Computed values

MACE-MPA-0 (machine-learned potential) run on tetragonal Ag4AlCo2Cu (space group No. 99) finished: formation energy = 0.13 eV/atom
SCAN+rVV10 run on orthorhombic Hf2S (space group No. 63) (remark: doubtful: the average over energy may be far from the value at the Fermi level itself, and can even change the other way) finished: density of states within about 0.4 eV of the Fermi energy = 0.443 states/eV per atom
MACE-MPA-0 (machine-learned potential) run on tetragonal BaN2Zr (space group No. 129), (100) facet, 4.1 Å thick film finished: surface formation energy = 0.75 J/m^2
optPBE-vdW run on hexagonal Fe2Yb (space group No. 194), (10-10) facet, 8.6 Å thick film (remark: 4f moments left out) finished: total magnetic moment per atom = 1.35 μB/atom
HSE12 run on CaPdNi2 (space group R-3m) finished: density of states within about 0.4 eV of the Fermi energy = 0.244 states/eV per atom, spin polarization ratio near the Fermi energy = -9.26 %, largest single-site spin moment (m_max) = 0.911 Bohr magnetons
DFT (PBEsol) run on tetragonal CaLa2Mg (space group No. 99) finished: formation energy = -0.01 eV/atom
DFT (PBEsol) run on trigonal SSb3Sc5 (space group No. 162) finished: density of states within about 0.4 eV of the Fermi energy = 0.702 states/eV per atom
DFT (LDA) run on tetragonal As2CuU (space group No. 129), (100) facet, 5.9 Å thick film (remark: doubtful: it includes the strain energy of another functional's geometry) finished: surface formation energy = 1.58 J/m^2
DFT (r2SCAN) run on tetragonal GeMg2PtSr (space group No. 107), Vac_Sr^0, 25-atom supercell finished: average outward breathing displacement of the defect's nearest neighbours = -0.023 Å, largest atomic shift in the host crystal = 0.105 Å
AM05 run on kesterite Cu2GeS4Zn, Pb_Zn, 1-in-5 replacement (remark: doubtful: it includes the strain energy of another functional's geometry) finished: substitutional energy = 1.76 eV
DFT (r2SCAN) run on rhombohedral GaS3Te4Y8 (space group No. 166), Vac_Y^0 (3-fold site), 32-atom supercell finished: average outward breathing displacement of the defect's nearest neighbours = 0.110 Å, largest atomic shift in the host crystal = 0.158 Å
PBEsol+DMFT run on Y2MnS4 (space group Cmc21), O substituting for S (site 4 of 4), 1 in 16 (remark: not the ground state) finished: largest persistent d-electron local moment in the paramagnet = 4.788 Bohr magnetons, maximum equal-time d-shell moment = 4.810 Bohr magnetons
optB88-vdW run on orthorhombic BrCl2Cs2IPb (space group No. 42) finished: energy of mixing ΔE_mix (reference states: Cs2PbCl2Br2 and Cs2PbCl2I2, both in space group I4/mmm) = 3.769 meV atom⁻¹
SevenNet-0 (machine-learned potential) run on KTlO2 (space group R-3m), (11-20) surface, 6.9 Å film finished: surface formation energy = 0.51 J/m^2
hybrid DFT (HSE06) run on Ca3Pd4Bi2 (space group C2/m), (001) surface, 8.9 Å film (remark: doubtful: it includes the strain energy of another functional's geometry) finished: surface formation energy = 0.74 J/m^2
rev-vdW-DF2 run on monoclinic PtS2Se4Sn2 (space group No. 8) finished: hole effective mass (harmonic mean over directions) = 0.442 m0